DFT results

transition-state theory on r2SCAN+rVV10 run on clean tungsten (110) surface, reaction Hf(NMe2)4 → C8H23HfN4* + H* (by C-H scission; Hf(NMe2)4 = tetrakis(dimethylamido)hafnium) at a full inhibitor layer of 1,3-diisopropylimidazol-2-ylidene (bound by IiPr → C9H15N2* + ½ H2; 1.3 per nm²), less one molecule per cell,, 1.48 nm² supercell, gas pressure 10 Pa (remark: not checked against measurements; an unconfirmed saddle; with estimated vibrations) finished: Arrhenius activation energy of the reaction from the adsorbed state at 250 °C = 0.35 eV, log₁₀ of the Arrhenius prefactor for the surface reaction starting from the adsorbed state, in s⁻¹, at 250 °C = 13.1, log10 of the first-order rate constant for reaction of the adsorbed species, in s⁻¹, at 250 °C = 9.8, log kb (base 10, backward reaction, s⁻¹) at 250 °C = 0.5, lg of the reactive collision probability at the surface at 250 °C = 0.0
r²SCAN run on baddeleyite-type hafnium dioxide, Br_O center, oxygen site having 3 hafnium neighbours, mean distance 2.08 Å, excess of spin-up over spin-down worth 1 μB at charge 0 and 0 μB at charge -1 (remark: one charge would lose its carrier to a band) finished: mass-weighted atomic displacement between the relaxed 0 and -1 charge states = 1.52 amu^½ Å, maximum displacement of any atom between the q = 0 and q = -1 geometries = 0.11 Å
HSE06 + a hydrogenic model with r2SCAN's band mass run on CuAu-ordered GaAlAs2 (P-4m2), Be on Ga's site, an ordered alloy (remark: not checked against measurements) finished: (0/-1) defect level above the top of the valence band = 0.04 eV, (0/-1) defect level below the bottom of the conduction band = 1.81 eV
rev-vdW-DF2 run on Rh(C2H4)F5(ads) → RhF5(ads) + C2H4(ads) on mixed-terminated (Al/Rh) RhAl(110) (remark: this method missed its lab check; only an estimate, as no saddle converged; further bonds break past the saddle) finished: energy barrier for the surface reaction from the adsorbed initial state = 1.09 eV
PBEsol + non-self-consistent spin-orbit coupling on rescaled r2SCAN geometries run on Al1 Ir1 (Pm-3m), unsupported 1.06-nm-thick nanosheet with (110) faces, made, 5 atomic layers thick, top surface covered by an ordered oxygen overlayer at 7.9 atoms nm⁻², T = 300 K, current ∥ [001] (remark: not checked against measurements) finished: Sharvin conductance per unit width = 9.94 G₀/nm, G_ballistic/A = 0.728 ×10¹⁵ S/m², specific ballistic conductance (G/A) divided by its bulk value = 2.23, bulk-normalized conductivity (CRTA, same τ as bulk) = 2.29, ballistic conductance relative to the clean film along the same crystal direction = 0.977
r²SCAN run on InGaZnO4 quenched into the amorphous state at 3 K ps⁻¹, Zn atom (bonded to 4 O; 2.89 Å from the defect) at interstitial H (charge +1; as a hydroxyl; nearest metals Ga at 2.5 Å, Ga at 2.6 Å, In at 2.6 Å, In at 2.7 Å and In at 2.7 Å) (remark: such values missed their lab check; a learned potential made the glass; the sign means little, as η is near 1) finished: ⁶⁷Zn quadrupole coupling constant (C_Q) = -27.6 MHz, quadrupolar asymmetry parameter ηQ = 0.93
r²SCAN run on TaN (P-6m2), WC-type structure, in shear on (11-22) along [-1-123], other stresses relaxed finished: minimum phonon frequency over q-points commensurate with a small supercell at a shear strain of 24.5% (excluding acoustic modes at Γ, imaginary given as negative) = 2.08 THz
HISS run on N dangling bond bonded to three Ga in the Al2O3/GaN(0001) interfacial region, 1.1 Å into the GaN from interface 2, the N face, (000-1), of GaN against Al2O3, total charge +1, reaction: among the atoms of N-H + H on an anion, a step that breaks N-H, Al-O, Al-O, Al-O and O-H and forms N-H, Al-O, O-Al, Al-O and O-H (remark: one path at one site in one model; a more direct path may be much lower; not checked against measurements) finished: ΔE‡ (forward) = 1.18 eV, activation energy for the reverse reaction, Ea,r = 1.45 eV
PBEsol on rescaled r2SCAN geometries run on niobium phosphide (NbP) (I41md), unsupported 1.09-nm-thick nanosheet with (112) faces, made, 10 atomic planes, top and bottom surfaces differ, upper one terminated by Nb (remark: not checked against measurements) finished: energy per atom relative to the bulk crystal at 0 K = 0.427 eV/atom, (E − E_bulk)/A at 0 K (A the nominal surface area) = 2.37 J/m2
r²SCAN run on amorphous multicomponent oxide with In, Ga and Zn cations in a mole ratio of 1:1:4, Zn atom (neighbours O at 1.94, 1.95, 1.96 and 2.01 Å; nearest metal Zn at 2.95 Å), sample 2, generated by quenching, no defect introduced (remark: not checked against measurements; a learned potential made the glass) finished: Zn 1s binding energy shift without final-state effects, relative to the Zn average in the defect-free film = -0.08 eV
HISS + one-dimensional multiphonon theory with HSE06 coupling run on sinoite (disilicon dinitride oxide), Zn_Si center, net magnetization 3 μB (q = +1), 2 μB (q = 0), metastable geometry for q = 0 (remark: the spin is unsure; near or past the s-wave limit, so it only shows fast capture; such values missed their lab check badly, and real capture can be far faster) finished: σp (direct multiphonon, 300 K, q = 0) = 3.2e-14 cm²
transition-state theory on HSE06-D3(BJ)//r2SCAN+rVV10 run on Cl-covered Si(001)-(2×1) whose reaction site has one P atom directly underneath, reaction SiH4(g) + Cl* → H* + SiH3Cl(g) (exchange with a surface group; the two bonds swap partners) at a surface Si atom, lateral cell area of 2.36 nm² (remark: not checked against measurements; its electronic state is in doubt) finished: log10 r (r in s⁻¹ per free site), from the gas phase at 1 Torr and 400 °C = -7.9, log10 r (r in s⁻¹ per free site), from the gas phase at 1 Torr and 600 °C = -5.3, log10 r (r in s⁻¹ per free site), from the gas phase at 1 Torr and 800 °C = -3.7, log10 r (r in s⁻¹ per free site), from the gas phase at 1 Torr and 1000 °C = -2.5